Computed values

According to DFT-r2SCAN, the Te$_{\mathrm{Se}}$ defect (next to 4 Cd) in Cd$_{2}$ZnS$_{2}$Se (space group R3) (1/4 substitution) has a substitution energy of 0.8 eV.
According to DFT-HSE06, the Ta$_{\mathrm{W}}$ defect in WMoS$_{2}$Se$_{2}$ (space group Pmn2$_{1}$) (1/4 substitution) (remark: doubtful: it includes the strain energy of another functional's geometry) has a substitution energy of -0.7 eV.
According to DFT-PBEsol, the Zn$_{\mathrm{Mg}}$ defect in Ba-Ca-Mg compound BaCa$_{2}$Mg (space group P4/mmm) (1/8 substitution) has a substitution energy of -0.1 eV.
At the r2SCAN+rVV10 level, the Mn$_{\mathrm{Cu}}$ defect in stannite CZTSe (1/8 substitution) shows a substitution energy of -0.5 eV.
At the DFT-PBEsol level, the Ge$_{\mathrm{Nb}}$ defect in TlNbOF$_{4}$ (space group C2) (1/4 substitution) shows a substitution energy of 6.3 eV.
At the optB88-vdW level, Hf substituting for Y in Mg2YAg (space group Cmcm) (1 in 8) (remark: doubtful: it includes the strain energy of another functional's geometry) shows a substitution energy of 1.6 eV.
According to PET-OMat-S (machine-learned potential), the Fe$_{\mathrm{Ni}}$ defect in NiIn$_{2}$Te$_{4}$ (nickel indium telluride) (space group I$\bar{4}$) (1/5 substitution) has a substitution energy of 0.2 eV.
According to DFT-HSE06, the Te$_{\mathrm{As}}$ defect in Cs$_{3}$Li$_{3}$As$_{2}$ (cesium lithium arsenide) (space group R$\bar{3}$m) (1/8 substitution) (remark: doubtful: it includes the strain energy of another functional's geometry) has a substitution energy of -0.2 eV.